- Pb2ZrSnO6 (Amm2), -2% biaxial strain in the (001) plane: PBEsol calculated E_gap 2.28 eV
- cubic Ba3PbO (No. 221), on the lattice of Sr3PbO: PBEsol calculated E_gap 0.00 eV
- rhombohedral ZnGaPS (No. 160): HSE06@PBE calculated E_gap 2.74 eV
- lead selenide (PbSe), 2D sheet, +2% biaxial strain in its plane: PBE calculated E_gap 1.33 eV
- tetragonal SrMgCl4 (No. 123): PBE calculated E_gap 3.14 eV
- tetragonal AgCu2Ga (No. 123), +1% biaxial strain in the (001) plane: PBEsol calculated E_gap 0.00 eV
- orthorhombic ordered Ga0.25Al0.5In0.25N (No. 25): PBE+D3(BJ) calculated E_gap 0.73 eV
- trigonal CuScNF (No. 156): r2SCAN calculated E_gap 1.15 eV